Ti2Ag [Cmcm] by optB86b-vdW (remark: doubtful: it includes the strain energy of another functional's geometry) → configurational energy (I4/mmm ordering taken as zero) 144.1 meV/atom
X2-Sc2SiO5 [C2/c], -0.75% biaxial strain in the (001) plane by GW (G0W0 from r²SCAN) → theoretical bandgap energy 7.29 eV
SnGa2Y3Ge [Cm] by mBEEF (remark: doubtful: it includes the strain energy of another functional's geometry) → enthalpy of formation -0.79 eV per atom
In2YRbBr6 [R3], +1.6% (10-10) biaxial strain, out-of-plane dimension fixed by HSE06 → mean NN distance 2.961 Å, distance from indium to the closest atom in its first coordination shell 3.207 Å, maximum first-shell bond length around indium 3.615 Å
orthorhombic ZnSiN2 by HSE06 → enthalpy of formation -0.92 eV per atom
Bi2In8Ag [C2/m], (100)-plane biaxial strain: -1.2% by PBEsol → a-axis length 16.89 Å, cell length b 5.019 Å, cell length c 6.850 Å, calculated density 8.475 g/cm^3, mean NN distance 3.064 Å, distance from bismuth to the closest atom in its first coordination shell 3.218 Å
ReVSe3Te [Pm] by rev-vdW-DF2 → theoretical bandgap energy 0.00 eV
SnAgRhTi [F-43m] by HSE06 → minimum optical phonon frequency ω_min at the Γ point (imaginary modes negative) 106.5 1/cm
WS3 [P-421m] by PET-OMAD-S (machine-learned potential) → atomic volume 25.0 Å³ per atom
ordered In0.875Ga0.125P0.625Sb0.375 [R3m], (0001)-plane biaxial strain: -0.75% by HSEsol → atomic volume 27.2 Å³ per atom
ordered Zr0.5Ti0.5O2 [P2/c], (010)-plane biaxial strain: -3% by SevenNet-l3i5 (machine-learned potential) → atomic volume 10.8 Å³ per atom
2H-CuScO2, uniaxial strain ∥ [0001]: +1.5% by HSE06 → theoretical bandgap energy 3.73 eV; vs experimental value: unstrained CuScO2 (phase not stated): optical gap = 3.3 eV
La2Na2AsCl5 [I4/mmm] by PET-OMat-S+D3(BJ) (machine-learned potential) → enthalpy of formation -2.01 eV per atom
CuZn3Fe4V4 [I4mm] by PBEsol → magnetic moment 0.02 Bohr magnetons per atom
Sc4C3 [I-43d] by HSE06 → atomic volume 13.4 Å³ per atom
Ag2CdSiS3Te [Pc] by r2SCAN → orientationally averaged effective hole mass (harmonic average) 0.802 m_e, configurational energy (Cm ordering taken as zero) -5.167 meV/atom